* B-doped wurtzite AlN with B on 16.7% of cation sites, (0001) film with εxx = εyy = +3% in the film plane, one Al40B8N48 SQS supercell, all dipoles reversed together via the layered hexagonal structure: DFT-r2SCAN Ps along c (ΔP/2) 132.3 μC cm⁻²
* C at the Σ13 (510)[001] symmetric tilt grain boundary in fcc Cu, one solute atom per 0.98 nm²: DFT-r2SCAN (remark: only its sign was checked against measurements) Rice-Wang embrittlement energy per solute atom, signed negative for embrittlers and positive for cohesion enhancers, solute not redistributed after cleavage -0.06 eV, segregation-induced change in ideal work of fracture per unit area, solute staying at its as-cleaved site -0.01 J m⁻²
* bare Si(100), with buckled dimers (p(2×2)), surface Si atom (bonded to 3 Si, and to N of the adsorbate; 0.4 Å below the adsorbate-free surface's top heavy atom) beside reacted SiH(NMe2)3 (split into C4H13N2Si (on Si) and C2H6N (on Si)), coverage 0.85 per nm²: r2SCAN ΔSCF on r2SCAN+rVV10 geometries (remark: its lab check passed, but had no case like this; other products may be lower) Si 2p3/2 XPS peak position on a binding-energy scale zeroed at the adsorbate-free surface's vacuum level and calibrated with one measured line 105.01 eV, Si 2p3/2 binding energy shift relative to the substrate peak 0.77 eV, Si 2p3/2 CLS in the initial-state approximation, relative to the substrate peak 0.65 eV, final-state contribution to the Si 2p3/2 core-level shift relative to the substrate peak 0.12 eV
* CH2CHCH adsorbed on Mo(110) precovered with 9.1 O per nm², 1.75 nm² cell: rev-vdW-DF2 (remark: this method missed its lab check on clean surfaces) formation energy w.r.t. CH4(g) + H2(g) 2.51 eV
* HfO2/SiO2 on Si(001) (model 2), Si atom (bonded to 1 H at 1.49 Å, 1 O at 1.64 Å and 2 Si at 2.33 Å; 0.5 Å into the Si from the Si/SiO2 interface at the channel's lower face) in a stack: PBEsol ΔSCF on HSE06 geometries (remark: atoms' shifts narrowly missed their lab check; one small model of the interface; the frozen core made Si's shifts 12% too large in test molecules) Si 2p core-level shift with respect to the mean binding energy in the silicon interior 0.85 eV, Si 2p XPS shift (initial-state part, referenced to the average peak position inside the Si) 0.25 eV, ΔBE(Si 2p) from final-state screening (vs. silicon interior average) 0.60 eV
* GaBr3 adsorbed on α-cristobalite SiO2(101) with 4.9 × 10¹⁴ single silanols per cm², adsorbed without dissociation, 0.61/nm²: r2SCAN+rVV10 E_def,surf 0.29 eV, adsorbate preparation energy 0.26 eV, adsorbate-slab interaction energy, excluding deformation energies -1.78 eV, nonlocal vdW term of the adsorption energy -0.28 eV, zero-point energy change upon adsorption (ΔZPE) 0.02 eV, highest normal-mode wavenumber of the adsorbate in the harmonic approximation 325 cm^-1
* amorphous Al2O3 with 7.2 OH per 100 Å² of surface, reaction Ru(tmm)(CO)3 → Ru(tmm)(CO)2* + CO (Ru(tmm)(CO)3 = tricarbonyl(trimethylenemethane)ruthenium) at a full inhibitor layer of bis(dimethylamino)dimethylsilane (bound by SiMe2(NMe2)2 + H* → SiC4H12N* + C2H7N; 1.8 per nm²), less one molecule per cell,, lateral cell area 1.11 nm², under 10 Pa of gas: transition-state theory on ωB97M-V//r2SCAN+rVV10 (remark: not checked against measurements; an unconfirmed saddle; one patch of a glass that a learned potential made; the slab has a lower form; with estimated vibrations) log10 of the net turnover frequency in s⁻¹ at 150 °C, neglecting competing reactions -10.7, log10 of the net turnover frequency in s⁻¹ at 250 °C, neglecting competing reactions -8.7, log10 of the net turnover frequency in s⁻¹ at 350 °C, neglecting competing reactions -7.3
* the reaction Si3H8* + Br* → SiH3SiH2SiH2* + HBr* on Si-terminated ZrSi2(021) (axes c < a < b): RPBE//rev-vdW-DF2 (remark: a pose with a barely broken bond is lower) activation energy Ea (reference: reactants adsorbed separately) 1.73 eV
* hydroxylated (-111) face of monoclinic-phase HfO2 with singly coordinated OH at 2.3 nm⁻² and bridging OH at 2.3 nm⁻², band of the O-H stretch of OH bonded to Hf (one mode per cell) at the reacting site before the step O-H* + WF6 → O-WF5* + HF, computational cell 1.3 nm² in area: r2SCAN+rVV10 (remark: such values missed their lab check in r2SCAN+rVV10) harmonic frequency 3809 cm^-1, Morse-corrected vibrational frequency 3623 cm^-1, harmonic vibrational frequency upon H-to-D isotopic substitution 2772 cm^-1
* P-substituted Si3Ge (P-4m2 host, 0.694% P occupancy of the Si sites, 2.5×10²⁰ dopants per cm³), ordered alloy, periodic array of neutral dopants, site beside 4 Si, at the undoped r2SCAN lattice, site symmetry -42m, no spin-orbit coupling: TASK on r2SCAN geometries (remark: not checked against measurements; another form is close in energy, and other methods may prefer it; the sampled k-points may miss some valleys) height of the Fermi level above the conduction band bottom 0.299 eV
* t-PbTi0.750Zr0.250O3, 180° domain wall, (100) wall plane, one randomly disordered 180-site structure: LDA on r2SCAN+rVV10 geometries (remark: not checked against measurements) domain wall energy 165 mJ/m²
* GaN(0001), with OH on three in four of the top Ga atoms and H2O on the rest, reaction O-H* + MoO2Cl2 → O-MoO2Cl* + HCl (first ligand exchange), slab model with a 1.05 nm² lateral cell: transition-state theory on r2SCAN+rVV10 (remark: this method missed its lab check on barriers; a higher saddle may lie on the way; a lower path may exist; other bonds change too; the polar slab has an unscreened field) lg(r/s⁻¹) per free surface site, gas → TS, 1 Torr, 300 °C -3.4, lg(r/s⁻¹) per free surface site, gas → TS, 1 Torr, 400 °C -2.9, log10(k/s⁻¹) from the adsorbed state at 100 °C -9.1, log10(k/s⁻¹) from the adsorbed state at 200 °C -4.4, log10(k/s⁻¹) from the adsorbed state at 300 °C -1.3, log10(k/s⁻¹) from the adsorbed state at 400 °C 0.9
* clean (0001) facet of Co, bis(ethylcyclopentadienyl)ruthenium adsorbed on a full inhibitor layer of 3-hexyne (bound by hexyne → C6H9* + ½ H2; 3.4 per nm²), 1.47 nm² of surface per supercell: transition-state theory on rev-vdW-DF2//r2SCAN+rVV10 (remark: not checked against measurements; with estimated vibrations) log10(k_des/s⁻¹) for molecular desorption at 150 °C 12.1
* β-Ga2O3, point defect Cu_Ga, charge -1, spin 1/2, on the Ga site with 6 O at a mean 2.00 Å, about C1 symmetry, nucleus: O with 2 Ga at 1.82 Å and 1 Cu at 1.95 Å, 1.95 Å from the atom with the most spin: r2SCAN on HSE06 geometries ¹⁷O quadrupolar coupling constant CQ 6.92 MHz, site spin magnetisation (Voronoi-cell integration) 0.062 electrons
* amorphous InGaZnO4 of low density (5.24 g/cm³), O atom (neighbours Ga at 1.83 Å (which has 4 O), Zn at 2.03 Å (4 O), Zn at 2.03 Å (4 O), Zn at 2.22 Å (3 O); 2.85 Å from the defect) at interstitial H (charge -1; as H on metal; nearest metals Zn at 1.6 Å, Zn at 2.6 Å, Ga at 2.7 Å, Zn at 3.1 Å and In at 3.1 Å): DFT-r2SCAN (remark: not checked against measurements; a learned potential made the glass; usually not the lowest form at this charge; without the cell's charged background, about 0.2 eV higher per unit of positive charge; with the core hole its sign may differ) initial-state ΔBE(O 1s) vs. the O mean in the defect-free film 0.27 eV, initial-state O 1s core-level shift (CLS) from the same atom's binding energy in the pristine structure -0.32 eV
* AlH(CH3)2F* dissociation into AlH(CH3)F* and CH3* on the Al/Ir-terminated IrAl(110) surface: RPBE//rev-vdW-DF2 (remark: a bond is so stretched that an adsorbate may be little more than its pieces) forward activation barrier from the adsorbed reactant 0.26 eV